Simulation summary

Task: estimate the r2SCAN+rVV10 result for the reaction O-H* + Ta(NtBu)(NEt2)3 → O-Ta(NtBu)(NEt2)2* + HNEt2 (first ligand exchange) on hydroxylated monoclinic-phase HfO2 (001), bridging OH site density 7.6 per nm² (1.06 nm² surface cell) (remark: crowded by its periodic images).
Answer: ΔE_ZPE of the intrinsic activation barrier (adsorbed state → TS) -0.05 eV and zero-point vibrational contribution to the energy of the activated complex, relative to the separated reactants -0.06 eV

Q: What does LAK with a full core hole on r2SCAN geometries give for an O atom (neighbours Zn at 1.99 Å (which has 3 O), Zn at 2.01 Å (4 O), In at 2.14 Å (5 O), In at 2.19 Å (6 O); 3.48 Å from the defect) at an O vacancy (charge +2; the missing O was bonded to 2 In and 1 Zn; nearest metals In at 2.1 Å, Zn at 2.2 Å, In at 2.3 Å, Zn at 2.6 Å and Zn at 3.2 Å) in amorphous In-Zn oxide (In:Zn = 1:2) (1 eV broadening, energy scale calibrated to ZnO's measured peak) (remark: not checked against measurements; a learned potential made the glass)?
A: The O K-edge XAS peak cross-section (1st of 5 peaks) is 0.77 Mb, the O K-edge XANES peak height (absolute cross section, 2nd of 5 peaks) is 0.91 Mb, the σ_abs at the 3rd of 5 O K-edge peaks is 0.70 Mb, the O K-edge XAS peak cross-section (peak 4 of 5) is 0.56 Mb and the O K-edge XAS peak cross-section (peak 5 of 5) is 0.35 Mb.

Task: estimate the HSE06-D3(BJ)//r2SCAN+rVV10 result for the etch step (*Ge)(*Si)SiCl2 + HCl(g) → (*Ge)SiCl3 + *SiH (HCl breaking the Si-Si back bond; once the site has reacted with 1 HCl) on chlorine-passivated Si0.5Ge0.5(100)-2×1 surface with a single Cl bonded to every dimer atom (1.22 nm² surface cell) (remark: not checked against measurements; includes the strain of a crowded layer; one random arrangement of the alloy).
Answer: reactant adsorption energy (negative if bound) -0.18 eV

Task: estimate the rev-vdW-DF2 result for the reaction Ir(C2H4)2(Cp)* → Ir(C2H4)(Cp)* + C2H4* on Ir(211) precovered with 1.6 (Cp) per nm² (surface cell area 1.82 nm²).
Answer: r(Ir···C) of the scissile bond in the transition structure 2.43 Å, imaginary frequency of the transition state (magnitude, rigid slab) 549 cm^-1, net atomic Bader charges summed over the adsorbate in the transition state -0.43 e and ΔE_ZPE‡ for the forward reaction -0.08 eV

Task: estimate the rev-vdW-DF2//r2SCAN+rVV10 result for the reaction Cl* + H* → HCl (ligand's removal by adsorbed hydrogen; following HCl → Cl* + H*) on bare Pt(111) (1.07 nm² cell) (remark: not checked against measurements; its electronic state is in doubt).
Answer: energy change of reaction, final state = separated products 0.90 eV, surface reaction energy excluding product desorption 0.65 eV and desorption energy of the gaseous product 0.25 eV

Q: What does r²SCAN give for Fe diffusing interstitially in Ta (space group Im-3m)?
A: The QTAIM charge of Fe in the ground-state configuration is -1.24 e, the m_Fe, lowest-energy state is 0 Bohr magnetons, the ΔV_rel (ground state) is 16.2 Å3 and the shortest Fe-Ta distance in the lowest-energy state is 2.18 Å.

Task: estimate the rev-vdW-DF2 result for an ordered monolayer of the sulfonic acid C6H6O3S (R-SO3H → RSO3* + ½ H2, R = phenyl) on unmodified rhodium (111) (remark: not checked against measurements; a small difference, which magnifies errors).
Answer: reaction energy per additional molecule as coverage goes from 3.22 to 4.02 nm⁻² (negative if favourable) -2.0 eV and reaction energy per additional molecule as coverage goes from 4.02 to 4.60 nm⁻² (negative if favourable) -1.1 eV

Task: estimate the r²SCAN result for an In atom (neighbours O at 2.13, 2.19, 2.20, 2.23 and 2.25 Å; H at 1.79 Å; nearest metal In at 2.93 Å; 1.79 Å from the defect) at an O vacancy holding two H (charge 0; as two H on metals; the missing O was bonded to 1 In, 2 Ga and 1 Zn; nearest metals Ga at 1.7 Å, Zn at 1.8 Å, In at 2.2 Å, Ga at 3.1 Å and In at 3.7 Å) in a-InGaZnO (In:Ga:Zn = 2:1:1) (remark: not checked against measurements; a learned potential made the glass; with the core hole its sign may differ).
Answer: initial-state In 1s binding energy relative to the average for indium in the defect-free film 0.06 eV and ΔEB(In 1s, initial state) with respect to the same site in the defect-free cell -0.24 eV

Q: What does HSE give for a Mn–Sc defect pair (MnGa–ScGa) in hexagonal GaN (charge -1, spin 5/2, about Cs symmetry, nucleus: Ga with 4 N at 1.90 to 1.97 Å, 3.18 Å from the atom with the most spin, mean of 2 alike) (remark: the isotropic part lacks core polarization)?
A: The isotropic hyperfine parameter a(⁶⁹Ga) is 7.44 MHz and the b(⁶⁹Ga) (axial hf term, A∥ = a + 2b) is 0.60 MHz.

Task: estimate the B3LYP-D4/C-PCM result for the reaction of H2O2 with Sn(OH)3–OSn(OH)3 (model compound for SnO2) in water that cleaves the Sn–O linkage but not the reagent's O–O bond (3 additional explicit H₂O, etchant at 1 mol L⁻¹, path starting with binding of the new group at the metal center) (remark: this method missed its lab check; the metal has fewer neighbors than in many solids, so may react far more easily than its film; the metal may hold too few waters; ωB97M-V's barriers on metals are below measured ones; forms with a further bridge, which can be much lower, were left out).
Answer: ΔG at 25 °C from the lower to the upper of the two points defining the ωB97M-V barrier 34.2 kJ/mol

Q: What does PW6B95-D3(BJ)//ωB97X-D3(BJ) give for the gas-phase protolysis Ni(CH2CHCH2)Cp + HBr → Ni(CH2CHCH2)Br + CpH (remark: the same calculation in ωB97M-V missed its lab check on activation energies)?
A: The singlet TS enthalpy relative to isolated reactants (T = 298 K) is 42.5 kJ/mol.

Task: estimate the transition-state theory with Eckart tunneling on ωB97M-V//ωB97X-D3(BJ) result for the gas-phase abstraction Cu(hfac)(cod) + OH → Cu(cyclo[CH2CH2CHCHCH2CHCHCH])(hfac) + H2O (cod: 1,5-cyclooctadiene, hfac: hexafluoroacetylacetonate) (remark: not checked against measurements; overstated, as the saddle lies below the reactants).
Answer: log10 per-collision reaction probability (HPL, 100 °C) 0.0, log10 per-collision reaction probability (HPL, 200 °C) -0.1, log10 per-collision reaction probability (HPL, 300 °C) -0.4 and log10 per-collision reaction probability (HPL, 400 °C) -0.9

Q: What does PBEsol molecular dynamics give for one impact of a neutral 75 eV Ar atom on F-modified Si(100) (13.5 F nm⁻² added to the bare p(2×2) buckled-dimer reconstruction) (normal incidence, aimed 0.1 Å from the highest Si atom, on a line passing 1.30 Å from an F 0.8 Å above the top and 1.50 Å from an F 0.6 Å above the top, slab at 0 K) (remark: not checked against measurements; one trajectory, not a mean)?
A: The kinetic energy Ek of Ar after scattering from the surface is 1.10 eV and the retained energy fraction of reflected Ar is 1.5 %.

Q: What does DD-PBE0 on HSE06 geometries give for a Si–Ti defect pair (SiAl–TiAl) in w-AlN (charge -1, spin 3/2, about C1 symmetry, nucleus: Ti with 4 N at 2.07 to 2.24 Å, part of the defect and with the most spin)?
A: The net unpaired spin inside the atomic Voronoi polyhedron is 1.859 electrons.

Q: What does r2SCAN+rVV10 give for MoF6 adsorbed on bare GaAs(110) (coverage 0.74 per nm², intact)?
A: The closest bonding distance of adsorbate Mo to surface As is 2.86 Å and the largest change in Mo-F bond length on adsorption is 0.146 Å.

Task: estimate the r2SCAN+rVV10 result for indium-doped HfO2 in the polar Pca2_1 phase, In on 6.25% of cation sites with compensating V_O on 1.56% of O sites ((111) film, -2% biaxial strain, Hf30In2O63 SQS cell, homogeneous polarization switching via the tetragonal phase) (remark: not checked against measurements; the tetragonal structure is distorted).
Answer: activation barrier for ferroelectric switching 48.7 meV per formula unit, energy of the switched state relative to the initial state, with the dopant sites unchanged 4.6 meV per formula unit, Ps along c (ΔP/2) 53.1 μC/cm2 and out-of-plane spontaneous polarization 31.7 μC/cm2

Task: estimate the r2SCAN with a full core hole result for an O atom (neighbours Ga at 1.92 Å (which has 5 O), In at 2.06 Å (6 O), In at 2.13 Å (6 O)) in amorphous In-Ga oxide (In:Ga = 2:1) (defect-free, quenched sample 3, 1 eV broadening, energy scale calibrated to ZnO's measured peak) (remark: such values missed their lab check; a learned potential made the glass).
Answer: photon energy at which the O K-edge absorption cross section first reaches 0.25 Mb 531.38 eV, centroid energy of the O K-edge absorption spectrum between 528 and 548 eV 538.99 eV, O K-edge NEXAFS peak position (1st of 3) 534.6 eV, O K-edge NEXAFS peak energy (2nd peak out of 3) 539.8 eV and position of the 3rd of 3 oxygen K-edge X-ray absorption peaks 544.2 eV

Task: estimate the DD-r2SCAN result for Re substituting for Ti (ReTi) in rutile TiO2 (total magnetic moment 3 μB for q = 0 and 4 μB for q = -1) (remark: the spin is unsure; depends on the cell's size; such values missed their lab check).
Answer: vertical photoionization energy for electron emission from charge state -1 1.13 eV

Q: What does HSE06 ΔSCF on r2SCAN+rVV10 geometries give for an O atom (in C5H7O2; bonded to C; accepting 2 H bonds from O) of reacted acetylacetone (enol) (split into C5H7O2 (on Zr) and H (on O)) on hydroxylated m-ZrO2(001) slab with 7.5 bridge-bonded OH per nm² of surface (coverage 0.93 × 10¹⁴ cm⁻²) (remark: its lab check passed, but had no case like this; other products may be lower)?
A: The binding energy Eb of the oxygen 1s level with respect to the vacuum level of the surface without adsorbates (calibrated to one measured line) is 536.02 eV and the O 1s relative binding energy (substrate line set to zero) is 0.98 eV.

Task: estimate the r2SCAN on HSE06 geometries result for a Ge–H defect pair (Ge_Y–H_i) in bixbyite Y2O3 (charge -1, spin 1/2, on the Y site with 6 O at a mean 2.28 Å, about C1 symmetry, nucleus: O with 3 Y at 2.17 to 2.24 Å, 3.18 Å from the atom with the most spin) (remark: this charge is never the stable one; in a test radical the isotropic part was over 25% off the all-electron value).
Answer: isotropic ¹⁷O hyperfine constant A_iso -11.1 MHz and anisotropic ¹⁷O hyperfine coupling constant b (A∥ = a + 2b) -3.00 MHz

Task: estimate the LAK on r2SCAN geometries result for an O atom (neighbours Ga at 1.83 Å (which has 5 O), Zn at 1.83 Å (4 O), Ga at 1.92 Å (3 O); 2.42 Å from the defect) at an O vacancy holding one H (charge -1; as H on metal; the missing O was bonded to 2 Ga and 1 Zn; nearest metals Ga at 1.5 Å, Ga at 1.5 Å, Zn at 2.1 Å, Zn at 3.5 Å and Zn at 3.6 Å) in amorphous In-Ga-Zn oxide (In:Ga:Zn = 1:4:1) (remark: such values missed their lab check; a learned potential made the glass; metals trap two of the electrons, and in HSE06 such forms are almost never as stable as charge +1).
Answer: C_Q(¹⁷O) 3.30 MHz and asymmetry ηQ of the quadrupole coupling tensor 0.34

Task: estimate the r2SCAN on HSE06 geometries result for a N–Cu defect pair (N_O–Cu_i) in alpha-Al2O3 (space group R-3c) (charge +3, spin 3/2, about C1 symmetry, nucleus: N with 1 Cu at 1.93 Å and 4 Al at 1.96 to 2.27 Å, part of the defect and with the most spin) (remark: the sign means little, as η is near 1).
Answer: quadrupolar coupling constant CQ for nitrogen-14 -4.15 MHz

Task: estimate the transition-state theory with Eckart tunneling on CCSD(T)//ωB97X-D3(BJ) result for the gas-phase ligand-exchange reaction SiHBr3 + BH3 → SiH2Br2 + BH2Br (remark: not checked against measurements; its basis overbinds saddles with such heavy atoms, so the barrier is probably too low).
Answer: log10 k_HPL at 100 °C (k in cm³/molecule/s) -21.7, log10 k_HPL at 200 °C (k in cm³/molecule/s) -20.0, log10 k_HPL at 300 °C (k in cm³/molecule/s) -18.8 and log10 k_HPL at 400 °C (k in cm³/molecule/s) -17.9

Task: estimate the r²SCAN result for interstitial boron in the Σ5 (210)[001] symmetrical tilt grain boundary of face-centred cubic Cu (30-site bicrystal (narrowest width 3.6 Å, GBs 12 Å apart) with one B per 0.14 nm² of GB, stretched normal to the GB plane at 0 K with the lateral cell vectors frozen).
Answer: average of the two in-plane normal stresses at the normal-stress maximum, tension positive 17.2 GPa and boundary-plane shear stress at maximum normal stress 0.0 GPa

Q: What does one-shot HSE06 on r2SCAN+rVV10 orbitals and geometries give for the 7-cation-layer free-standing (0001) slab of hexagonal wurtzite ZnO (P63mc) (2×2 cell, 2 pairs of OH⁻ (+ face) and H⁺ (− face), 1 Zn → Mg per 36 Å² cell, dopants in the outermost cation plane at the + face) (remark: not checked against measurements)?
A: The solution energy (taking up rock-salt MgO and giving off wurtzite ZnO) is -0.077 eV per Mg.

Q: What does DFT-LDA give for Hf0.5Zr0.5O2 in the tetragonal P42/nmc phase with 6.25% barium and 6.25% tungsten substitution on the cation sublattice (no applied stress, one SQS realization with cell contents Hf14Zr14Ba2W2O64) (remark: not checked against measurements; the tetragonal cell is distorted, and is tetragonal only on average)?
A: The ⟨ε∞⟩ is 5.43.

Q: What does harmonic transition-state theory on RPBE//rev-vdW-DF2 give for the reaction MoH2Cp2* → MoH2(Cp)* + (Cp)* on Mo/Si-terminated tetragonal MoSi2(110)?
A: The log10 kf(200 °C) in s⁻¹ is 10.8, the log10 kf(300 °C) in s⁻¹ is 11.2, the log10 kf(400 °C) in s⁻¹ is 11.4, the log10 kb (s⁻¹ per site, unit coverages) at 300 °C is 11.2 and the log10 γ at 300 °C, γ = reaction probability per gas-surface collision is -0.1.

Q: What does r²SCAN give for lanthanum-doped In2O3 (Ia-3) containing 4.8×10²⁰ cm⁻³ of substitutional La_In (1.56% of that sublattice) (periodic neutral doping, 6 O neighbour shell, cell fixed at the r2SCAN lattice of the undoped host, site symmetry 2) (remark: not checked against measurements; another form is close in energy, and other methods may prefer it)?
A: The mean nearest-neighbour distance of lanthanum is 2.363 Å, the min. NN distance of La is 2.291 Å, the max. La NN distance is 2.424 Å, the displacement Δr of La relative to the host lattice site is 0.04 Å, the avg. NN bond length of the replaced host atom (undoped) is 2.189 Å and the average linear lattice expansion if the cell were free to relax is 0.192 %.

Task: estimate the HSE06 on r2SCAN geometries result for an In atom (bonded to 5 O; 2.62 Å from the defect) (the lower in coupling of 2 such) at interstitial H (charge +1; as a hydroxyl; nearest metals In at 2.6 Å, In at 2.6 Å, In at 2.6 Å, Zn at 2.7 Å and Zn at 3.0 Å) in a-InGaZnO4 obtained at a quenching rate of 3 K ps⁻¹ (remark: such values missed their lab check, which had only other elements; a learned potential made the glass).
Answer: QCC C_Q for In-115 -226 MHz

Task: estimate the r2SCAN+rVV10 result for layered hexagonal (held flat) GaN with Mg on 8.33% of the cation sites and Ta on 4.17% of the cation sites (stress-free, one quasi-random Ga42Mg4Ta2N48 cell) (remark: not checked against measurements).
Answer: lattice constant a 3.335 Å and lattice constant c 4.659 Å

Q: What does harmonic transition-state theory on rev-vdW-DF2 give for the reaction N2H4* → 2 NH2* on Ru(10-15) precovered with 8.9 O per nm² (1.35 nm² cell) (remark: this method missed its lab check on clean surfaces' barriers; the layer rearranges into a higher form than its reference, and a lower one may exist; the search may have missed a lower arrangement of the layer; any barrier to entering the layer is left out)?
A: The log10 of the reactive sticking coefficient at 300 °C, neglecting site blocking by the layer is 0.0.

Task: estimate the harmonic transition-state theory on RPBE//rev-vdW-DF2 result for the reaction CH3F* → CH3* + F* on Si/Ti-terminated Ti5Si3(0001) (remark: the program warned about an electronic state).
Answer: log10 kf(200 °C) in s⁻¹ 7.3, log10 kf(300 °C) in s⁻¹ 8.3, log10 kf(400 °C) in s⁻¹ 9.1, log10 kb (s⁻¹ per site, unit coverages) at 300 °C -19.9 and log10 γ at 300 °C, γ = reaction probability per gas-surface collision -6.1